{"formula": "β-ZrF₄(100) with one extra ZrF₄ unit", "case": "ligand transfer F* + HI → I* + HF, which hands I to the added Zr atom (originally bonded to 6 F), in-plane supercell area: 1.54 nm2", "xc": "transition-state theory on HSE06-D3(BJ)//r2SCAN+rVV10", "remark": "r2SCAN+rVV10 missed its lab check on barriers; the products lie above the transition state", "log10 of the rate of crossing the barrier in s⁻¹ (from the gas at 1 Torr, per free site, 150 °C)": 1.6, "log10 of the rate of crossing the barrier in s⁻¹ (from the gas at 1 Torr, per free site, 250 °C)": 1.7, "log10 of the rate of crossing the barrier in s⁻¹ (from the gas at 1 Torr, per free site, 350 °C)": 1.7, "log10 of the rate constant of crossing the barrier in s⁻¹ (from the adsorbed state, 150 °C)": 7.8, "log10 of the rate constant of crossing the barrier in s⁻¹ (from the adsorbed state, 250 °C)": 8.6, "log10 of the rate constant of crossing the barrier in s⁻¹ (from the adsorbed state, 350 °C)": 9.1}
{"formula": "additional N atom in a-W₂C", "case": "one supercell, lowest-energy site, W at 2.05, 2.05, 2.06, 2.09 and 2.13 Å, without ZPE", "xc": "RPBE on rescaled r2SCAN geometries", "remark": "not checked against measurements; a learned potential made the glass", "solution energy at the most stable site (per atom, from N2 gas) [eV]": -0.73}
{"formula": "cubic diamond (carbon)", "case": "(Si_C–V_C) defect complex, total magnetic moment 1 μB for q = +1 and 2 μB for q = 0", "xc": "HISS", "remark": "such values missed their lab check", "emission width at 0 K (electron capture at charge +1) [eV]": 0.27}
{"formula": "amorphous oxide with a metal composition of In:Ga:Zn = 1:1:2", "case": "O atom (neighbours Ga at 1.86 Å (which has 4 O), Zn at 1.92 Å (4 O), In at 2.16 Å (6 O); 2.36 Å from the defect) at interstitial H (charge -1; as H on metal; nearest metals Zn at 1.6 Å, Ga at 1.8 Å, Zn at 2.9 Å, Ga at 3.0 Å and Ga at 3.3 Å)", "xc": "LAK on r2SCAN geometries", "remark": "such values missed their lab check; a learned potential made the glass; usually not the lowest form at this charge; includes a lasting rearrangement of the glass", "quadrupole coupling C_Q of ¹⁷O [MHz]": 4.79, "field-gradient asymmetry η": 0.51}
{"formula": "single Mn adatom at a close-packed step on the Ag(100) surface", "xc": "transition-state theory on PBEsol with r2SCAN+rVV10's prefactor", "remark": "the same calculation in r2SCAN+rVV10 missed its lab check on barriers", "rate per path of descending the step by a hop (25 °C) [s⁻¹]": 0.066, "rate per path of descending the step by a hop (100 °C) [s⁻¹]": 39, "rate per path of descending the step by a hop (250 °C) [s⁻¹]": 54000, "rate per path of descending the step by a hop (400 °C) [s⁻¹]": 3e+06}
{"formula": "reaction MoO₂Cl₂* + H* -> MoO₂Cl* + HCl* on silicon-terminated Mo₃Si(110) precovered with 14.8 H/nm²", "case": "periodic surface cell of 1.35 square nanometres", "xc": "rev-vdW-DF2", "remark": "this method missed its lab check on clean surfaces' barriers; the layer rearranges into a higher form than its reference, and a lower one may exist; an adsorbed state may be short-lived", "activation barrier from the separately adsorbed reactants [eV]": 1.03}
{"formula": "bixbyite In2O3", "sg": "Ia-3", "case": "Ti on In's site next to a vacancy of In, on the In site with 6 O neighbours at a mean 2.18 Å and the In site with 6 O neighbours at a mean 2.19 Å, net spin 1 μB at charge -1 and 0 μB at charge -2, in a metastable form at charge -1", "xc": "DD-r2SCAN", "remark": "one charge is never the lowest (negative U)", "mass-weighted displacement ΔQ between the charge states (-1/-2) [amu^½ Å]": 2.98, "largest displacement of an atom between the charge states (-1/-2) [Å]": 0.17}
{"formula": "ZrB₂ (zirconium boride)", "sg": "P6/mmm", "case": "migration of the chlorine interstitial, along the slowest direction, in the (001) plane", "xc": "PBEsol + harmonic transition-state theory on rescaled r2SCAN geometries and vibrations", "remark": "not checked against measurements; most of the impurity would be trapped at vacancies, so a measured diffusivity would be lower", "log10 of the diffusivity in m²/s (100 °C)": -20.6, "log10 of the diffusivity in m²/s (400 °C)": -14.5, "log10 of the diffusivity in m²/s (800 °C)": -11.7, "activation energy of diffusion (Arrhenius slope at 400 °C) [eV]": 1.01, "log10 of the diffusion prefactor D0 in m²/s (400 °C)": -7.0}
{"formula": "amorphous InGaZnO₄ slab bearing 6.9 OH per square nanometer of surface", "case": "band of the antisymmetric Ga-O stretch of OH bonded to Ga and W (mixed with the skeletal bend at W bonded to four F and three O; symmetric W-O stretch of OH bonded to Ga and W; one mode per cell) at the reacting site after the step O-WF5* + H2O → O-WF4(OH)* + HF (earlier: WF6 binds at O-H and loses F as HF), slab model with a cell area of 1.2 nm²", "xc": "rev-vdW-DF2", "remark": "not checked against measurements; one small patch, and a learned potential made the glass; the product may have lower forms", "infrared intensity (per cell, field normal to the surface) [km/mol]": 8.7}
{"formula": "MgO", "sg": "Fm-3m", "case": "Na on Mg's site next to Na on Mg's site, charge 0, spin 1, about D2h symmetry, nucleus: Mg with 6 O at 2.07 to 2.19 Å, 2.19 Å from the atom with the most spin, mean of 4 alike", "xc": "DFT-HSE06", "remark": "HSE06, which gave the structure, may spread the hole too far; the isotropic part lacks core polarization", "principal ²⁵Mg hyperfine value (smallest in size) [MHz]": 0.76, "principal ²⁵Mg hyperfine value (middle in size) [MHz]": 1.02, "principal ²⁵Mg hyperfine value (largest in size) [MHz]": 1.10}
{"formula": "aminated m-HfO₂(001) with 3.8 bridging NH₂/nm² and 3.8 bridging OH/nm²", "case": "C atom (bonded to 3 H and C; C-C 1.48 Å) of intact adsorbed acetylacetone (enol), coverage = 0.95/nm2", "xc": "PBEsol ΔSCF on r2SCAN+rVV10 geometries", "remark": "not checked against measurements; the surface is metastable, as it has a lower form; at best metastable, as a reacted form is lower", "core-level C 1s binding-energy shift (relative to C bonded to 3 H and C in gaseous Hacac, 1.49 Å from its heavy neighbour) [eV]": -0.27}
{"formula": "DEZ adsorbed on the clean Ru(101̄0) surface", "case": "non-dissociative adsorption, θ = 1.09 nm⁻²", "xc": "r2SCAN+rVV10", "remark": "this method missed its lab check; at best metastable, as a reacted form is lower in r2SCAN+rVV10", "adsorption energy (negative if bound) [eV]": -3.07}
{"formula": "ordered Hf₀.₅Zr₀.₅O₂", "sg": "Pc", "case": "(Ga_Hf–Ga_Hf) defect complex, polar orthorhombic phase, Hf and Zr in alternate (001) planes, charge -1, spin 1/2, about C1 symmetry, nucleus: O with 1 Hf at 2.04 Å, 1 Ga at 2.16 Å, 1 Zr at 2.16 Å and 1 O at 2.27 Å, 2.27 Å from the atom with the most spin", "xc": "r2SCAN on HSE06 geometries", "remark": "this charge is never the stable one", "quadrupole coupling eQVzz/h of ¹⁷O [MHz]": -3.61, "net spin on the atom (in its Voronoi cell) [electrons]": 0.276}
{"formula": "NbC (columbium carbide)", "sg": "Fm3̄m", "case": "migration of the rhodium interstitial", "xc": "PBEsol on r2SCAN geometries", "remark": "not checked against measurements; the ideal crystal is unstable in this method", "migration barrier (in all three dimensions) [eV]": 2.05, "solution energy at the highest saddle (against bulk Rh) [eV]": 8.93}
{"formula": "theta-aluminum(III) oxide", "case": "migration of the hafnium interstitial, path: the lowest for long-range travel along one line, charge +2", "xc": "DFT-PBEsol", "remark": "depends on the cell's size; not checked against measurements", "migration barrier [eV]": 2.43}
{"formula": "polar o-ZrO₂ with 12.5% of the cations replaced by Ga and 3.12% of the O sites left vacant as compensation", "case": "epitaxially strained to the (001) plane of the polar phase at -2% biaxial strain, in its own lowest-energy orientation, single Zr₂₈Ga₄O₆₂ SQS", "xc": "r2SCAN+rVV10", "remark": "not checked against measurements", "energy relative to the monoclinic film [meV per formula unit]": 2.1}